DFT results

B3LYP-D4/C-PCM gives the second intermediate in the aqueous cleavage of the Si-N bond of Si(OH)2F-NHSiH3 (a cluster model of silicon nitride) by HF with H3PO4 (3 further explicit waters, etchant at 1 mol/L, its parts already together, associative path; at this point: adduct) a Si-N bond distance (bond to the leaving group) of 1.986 Å.
B3LYP-D4/C-PCM gives transition state 1 of the aqueous SiF3-NHSiH3 + HF reaction (Si-N cleavage, silicon nitride cluster model) (1 further explicit water, etchant at 1 mol/L, associative path; at this point: Si-F forms and H transfer) a Si-N bond distance (bond to the leaving group) of 1.683 Å, a magnitude of the imaginary wavenumber of 207 cm^-1, a d(Si–F) of the forming bond of 2.195 Å and an angle between the forming bond and the leaving-group bond of 82 degrees.
B3LYP-D4/C-PCM predicts that TS2 for cleavage of the Si–N bond of Si(OH)3–NH2 (silicon nitride cluster model) by aqueous HF (2 further explicit waters, etchant at 1 mol/L, associative path; at this point: Si-N breaks) has a Si-N bond distance (bond to the leaving group) of 2.429 Å and a magnitude of the imaginary wavenumber of 142 cm^-1.
B3LYP-D4/C-PCM gives the fourth transition state in the aqueous cleavage of the Si-N bond of Si(NH2)F2-NHSiH3 (a cluster model of silicon nitride) by H3PO4 with H3O⁺ (3 further explicit waters, etchant at 1 mol/L, its parts already together, associative path; at this point: H transfer) a Si-N bond distance (bond to the leaving group) of 1.942 Å and a magnitude of the imaginary wavenumber of 228 cm^-1.
B3LYP-D4/C-PCM predicts that the fourth intermediate in the aqueous cleavage of the Si-N bond of Si(NH2)3-NHBH2 (a cluster model of SiBN) by water (helped by H3PO4) (3 further explicit waters, etchant at 1 mol/L, associative path; at this point: adduct) has a Si-N bond distance (bond to the leaving group) of 1.834 Å.
B3LYP-D4/C-PCM gives the third intermediate in the aqueous cleavage of the Si-N bond of Si(NH2)2(OH)-NHSiH3 (a cluster model of silicon nitride) by water (2 further explicit waters, in pure water, associative path; at this point: adduct) a Si-N bond distance (bond to the leaving group) of 2.039 Å.
B3LYP-D4/C-PCM gives the second transition state in the aqueous cleavage of the Si-N bond of Si(NHSiH3)(NH2)2-NHSiH3 (a cluster model of silicon nitride) by F⁻ with NH4⁺ (3 further explicit waters, etchant at 1 mol/L, its parts already together, associative path; at this point: H transfer) a Si-N bond distance (bond to the leaving group) of 1.929 Å and a magnitude of the imaginary wavenumber of 1134 cm^-1.
ωB97X-D3(BJ) gives an intermediate of the gas-phase reaction Hf(N(CH3)2)4 + Si(NH2)4 → Hf(N(CH3)2)3(NH2) + Si(NH2)3(N(CH3)2) (singlet, with both the old and the new bonds; second reactant: a molecular model of an amino group; surface modeled: silicon nitride) a Si–N separation for the bond created by the reaction of 2.00 Å and a Mayer bond order of the new Si–N bond made by the reaction of 0.70.
B3LYP-D4/C-PCM gives the second activated complex formed as F⁻ breaks the Si–N bond of SiF3-N(CH3)SiH3 (a cluster mimicking SiCN) in aqueous solution (3 further explicit waters, etchant at 1 mol/L, associative path; at this point: Si-O forms) a Si-N bond distance (bond to the leaving group) of 1.758 Å, a magnitude of the imaginary wavenumber of 90 cm^-1, a d(Si–O) of the forming bond of 2.608 Å and an angle between the forming bond and the leaving-group bond of 81 degrees.
B3LYP-D4/C-PCM predicts that the third intermediate in the aqueous cleavage of the Si-N bond of SiF-NH at a corner of the cage Si4(NH)6, whose other corners bear H (a cluster model of silicon nitride) by F⁻ (3 further explicit waters, etchant at 1 mol/L, associative path; at this point: adduct) has a Si-N bond distance (bond to the leaving group) of 2.030 Å.
B3LYP-D4/C-PCM predicts that the third transition state in the aqueous cleavage of the Si-N bond of SiCl(OH)2-NHSiH3 (a cluster model of nitride with leftover Cl) by F⁻ (3 further explicit waters, etchant at 1 mol/L, associative path; at this point: Si-N breaks) has a Si-N bond distance (bond to the leaving group) of 2.450 Å and a magnitude of the imaginary wavenumber of 151 cm^-1.
B3LYP-D4/C-PCM gives the second transition state in the aqueous cleavage of the Si-N bond of Si(NHSiH3)2F-NHSiH3 (a cluster model of silicon nitride) by acid hydrolysis with H3O⁺ (3 further explicit waters, etchant at 1 mol/L, associative path; at this point: H transfer) a Si-N bond distance (bond to the leaving group) of 2.023 Å.
B3LYP-D4/C-PCM predicts that the fourth transition state in the aqueous cleavage of the Si-N bond of Si(NHSiH3)2(NH2)-NHSiH3 (a cluster model of silicon nitride) by HF (3 further explicit waters, etchant at 1 mol/L, associative path; at this point: Si-N breaks) has a Si-N bond distance (bond to the leaving group) of 2.523 Å and a magnitude of the imaginary wavenumber of 110 cm^-1.
B3LYP-D4/C-PCM predicts that intermediate 1 for Si-N scission in Si(NH2)(OH)2-NH2 (Si3N4 cluster model) by aqueous H2PO4⁻ (3 further explicit waters, etchant at 1 mol/L, associative path; at this point: adduct) has a Si-N bond distance (bond to the leaving group) of 1.944 Å.
B3LYP-D4/C-PCM gives the third activated complex formed as H3PO4 breaks the Si–N bond of Si(NH2)2(OH)-NHSiH3 (a cluster mimicking silicon nitride) in aqueous solution (2 further explicit waters, etchant at 1 mol/L, associative path; at this point: 2 H transfers) a Si-N bond distance (bond to the leaving group) of 1.847 Å and a magnitude of the imaginary wavenumber of 670 cm^-1.
B3LYP-D4/C-PCM gives the second activated complex formed as water breaks the Si–N bond of SiF3-NHSiF3 (a cluster mimicking silicon nitride) with the help of H3PO4 in an aqueous medium (3 further explicit waters, etchant at 1 mol/L, associative path; at this point: Si-O forms and H transfer) a Si-N bond distance (bond to the leaving group) of 1.753 Å, a magnitude of the imaginary wavenumber of 51 cm^-1, a d(Si–O) of the forming bond of 2.690 Å and an angle between the forming bond and the leaving-group bond of 81 degrees.